HP-clinoenstatite magnesium metasilicate, ε_biax = +1% in the (100) plane by r2SCAN -> E_onset (α = 10 μm⁻¹) 7.225 eV, power reflection coefficient at 589 nm 6.107 %, refractive index at 589 nm 1.657, optical extinction coefficient at a wavelength of 589 nm 0.000, refractive index at 193 nm 1.886, optical extinction coefficient at a wavelength of 193 nm 0.053; vs observed: unstrained MgSiO3 (enstatite): refractive index 1.65 (approximate average index)
Ti2TaCu3 (Cmmm) by r2SCAN -> mass per unit volume 9.058 g/cm3, mean nearest-neighbour (NN) spacing 2.706 Å, cell length a 3.854 Å, unit-cell parameter b 11.61 Å, c 3.831 Å, average distance from the Cu site to its 12 nearest neighbors 2.723 Å
Hf2S3Se, sheet by HSE06 -> mean nearest-neighbour (NN) spacing 2.556 Å, thickness excluding van der Waals radii 3.296 Å, cell length a 3.660 Å, unit-cell parameter b 12.67 Å, average distance from the Hf site to its 6 nearest neighbors 2.569 Å
Mn2Cl2BrI (R3m), under uniaxial strain of +1% in the [0001] direction, other dimensions fixed by HSE06 -> theoretical electronic band gap 2.91 eV
HfRb4Se4 (I-42m), ε_biax = +2.25% in the (001) plane by r2SCAN -> theoretical electronic band gap 2.48 eV
Al2Ge3 (Fmmm) by r2SCAN -> theoretical electronic band gap 0.00 eV
Sb2Se2S (R3m) by HSE06 -> electron effective mass m* 0.21 m_e
YPb2SbO6 (Fm-3m), in the unit cell of Ba2YSbO6 by HSE06 -> mean nearest-neighbour (NN) spacing 2.207 Å, average distance from the Pb site to its 12 nearest neighbors 2.977 Å